{"compound": "Ga3In2Bi5", "space_group": "I-4m2", "system": "+1.6% biaxial strain in the (100) plane", "method": "r2SCAN+SOC", "density of states within about 0.2 eV of the Fermi level [states/eV per atom]": 0.124}
{"compound": "Hf2ZnGa", "space_group": "Amm2", "method": "N12", "density of states within about 0.2 eV of the Fermi level [states/eV per atom]": 0.712, "mean Fermi velocity [10⁵ m/s]": 4.233}
{"compound": "ordered Si0.5Ge0.5", "space_group": "P3m1", "system": "6 GPa", "method": "B3LYP", "calculated smallest direct gap [eV]": 1.982}
{"compound": "HfZr3Ti2N6", "space_group": "P-3m1", "method": "PBEsol", "phonon-limited resistivity at 300 K [μΩ cm]": 17}